First-principles data

low-cristobalite SiO2(101) (single-silanol coverage: 4.9 nm⁻²), band of the Si-O stretch of OH bonded to Hf and Si (mixed with the torsion of OH bonded to Si; 2 modes per cell) at the reacting site before the step Hf-O-H* + HfCl4 → Hf-O-HfCl3* + HCl (earlier: HfCl4 binds at O-H and loses Cl as HCl, then H2O replaces the grafted group's Cl with OH, releasing HCl (three times)), slab model with a cell area of 1.6 nm² / PBEsol / average interatomic distance in the bonds that stretch: 1.679 Å